TiZnRhGa (#119) was studied in PBEsol+DMFT, where its largest screened d-shell local moment in the paramagnetic phase equals 0.052 Bohr magnetons, its maximum short-time (τ = 0) d-shell moment equals 1.630 Bohr magnetons and its quasiparticle mass enhancement equals 1.139.
Sc2Ni2Ge (Immm) was studied in PBEsol+DMFT, where its largest screened d-shell local moment in the paramagnetic phase equals 0.036 Bohr magnetons, its maximum short-time (τ = 0) d-shell moment equals 0.992 Bohr magnetons and its quasiparticle mass enhancement equals 1.086.
Within PBEsol+DMFT, HfMnCuRh (#216) (at the lattice parameters of HfMnIrRh) is found to have a largest screened d-shell local moment in the paramagnetic phase of 3.765 Bohr magnetons and a maximum short-time (τ = 0) d-shell moment of 3.879 Bohr magnetons.
TiWGe (#189) was studied in PBEsol+DMFT, where its largest screened d-shell local moment in the paramagnetic phase equals 0.079 Bohr magnetons, its maximum short-time (τ = 0) d-shell moment equals 1.584 Bohr magnetons and its quasiparticle mass enhancement equals 1.056.
Within PBEsol+DMFT, RuPb2 (I4/mcm) is found to have a largest screened d-shell local moment in the paramagnetic phase of 0.210 Bohr magnetons, a maximum short-time (τ = 0) d-shell moment of 1.502 Bohr magnetons and a quasiparticle mass enhancement of 1.222.
Within PBEsol+DMFT, beta-MoB (Cmcm) (+3.6% biaxial strain in the (100) plane) is found to have a largest screened d-shell local moment in the paramagnetic phase of 0.109 Bohr magnetons, a maximum short-time (τ = 0) d-shell moment of 1.727 Bohr magnetons and a quasiparticle mass enhancement of 1.098.
Within PBEsol+DMFT, RuCo2Ag (P3m1) is found to have a largest screened d-shell local moment in the paramagnetic phase of 1.105 Bohr magnetons, a maximum short-time (τ = 0) d-shell moment of 1.730 Bohr magnetons and a quasiparticle mass enhancement of 2.465.
Within PBEsol+DMFT, Nb3C2 (#127) is found to have a largest screened d-shell local moment in the paramagnetic phase of 0.100 Bohr magnetons, a maximum short-time (τ = 0) d-shell moment of 1.682 Bohr magnetons and a quasiparticle mass enhancement of 1.071.